DFT results

A P-for-Si substitution (P_Si) in disilicon dinitride oxide (Si2N2O) (space group Cmc21) (charge -2, spin 1/2, about C1 symmetry, nucleus: Si with 3 N at 1.63 to 1.78 Å and 1 O at 1.66 Å, 3.94 Å from the atom with the most spin) was studied in hybrid DFT (HSE06) (remark: this charge is never the stable one; the isotropic part lacks core polarization), where its isotropic part of the ²⁹Si hyperfine tensor equals -5.85 MHz and its silicon-29 dipolar hyperfine coupling constant (A∥ − A_iso)/2 equals -1.40 MHz.
Within rev-vdW-DF2 on r2SCAN+rVV10 geometries, the reaction Si-O + NH3 → Si-NH2 + H-O of one molecule with one Si-O bond in SiO2 (amorphous, ordinary density, from bond switching) (one typical bond, r = 1.61 Å, θ(Si–O–Si) = 132°, nearest neighbors of attacked Si: 4 O, of leaving O: 2 Si) (remark: barely checked against measurements; the glass is a bond-switching model; probably about 0.2 eV too low, to judge by coupled cluster on molecules; the attacked bond doesn't fully break) is found to have an ETS (vs. free gas + empty glass) of 1.71 eV and an Ea (from the molecule's lowest state next to the bond) of 1.89 eV.
The mean line of the regular O atoms inside the amorphous SiO2 in a stack of a-HfO2/a-SiO2 stack was studied in r2SCAN ΔSCF on HSE06 geometries (remark: one small model of the interface; includes this model's interface dipole), where its O 1s CLS vs. mean BE inside a-HfO2 equals 1.81 eV.
Within r2SCAN ΔSCF on r2SCAN+rVV10 geometries, an Al atom (bonded to 3 C, and to O of the surface) of intact adsorbed AlMe3 on Si(100)-(2×1), with one OH and one H on each dimer, and every OH on the same side of the row (coverage 0.85 per nm²) (remark: its lab check passed, but had no case like this; its calibration, in a metal, may not carry over; at best metastable, as a reacted form is lower) is found to have a binding energy Eb of the aluminum 2p3/2 level with respect to the vacuum level of the surface without adsorbates (calibrated to one measured line) of 76.79 eV.
Within HSE06+rVV10 on r2SCAN+rVV10 geometries, one Sb atom on free-standing monolayer 1H-MoS2 with Nb in place of one Mo (where it lands, in a periodic sheet of 81 atoms) is found to have an E_HOMO vs. vacuum level on the side with the atom of -5.94 eV and a LUMO level, with the atom-side vacuum level as zero of -4.47 eV.
Within DFT (r2SCAN), MoSi2 (space group I4/mmm) (C11b structure, under a constant hydrostatic tension of 2 GPa, in tension along [100], other stresses relaxed, stress and strain counted from the hydrostatic state) is found to have a lateral strain ε_lat parallel to [010] at 1% axial extension of -0.2 %, a lateral strain ε_lat parallel to [010] at 2.5% axial extension of -0.5 %, a lateral strain ε_lat parallel to [010] at 5% axial extension of -1.1 %, a lateral strain ε_lat parallel to [010] at 7.5% axial extension of -1.5 %, a lateral strain ε_lat parallel to [010] at 10% axial extension of -2.0 % and a lateral strain ε_lat parallel to [010] at 12.5% axial extension of -2.4 %.
Within ωB97M-V//ωB97X-D3(BJ), the loss of NCO from TeCl(NCO) to give TeCl in the gas phase (remark: not checked against measurements) is found to have a D_0 of 2.43 eV.
Within transition-state theory on r2SCAN-D4//PBE0-D3(BJ), the gas-phase reaction Ti(OtBu)4 + H2 → TiH(OtBu)3 + tBuOH (remark: not checked against measurements; the saddle lies below the separated products) is found to have a log10 k_eff (s⁻¹) per molecule at 100 Pa co-reactant pressure and 200 °C of -12.5, a log10 k_eff (s⁻¹) per molecule at 100 Pa co-reactant pressure and 300 °C of -9.7 and a log10 k_eff (s⁻¹) per molecule at 100 Pa co-reactant pressure and 400 °C of -7.7.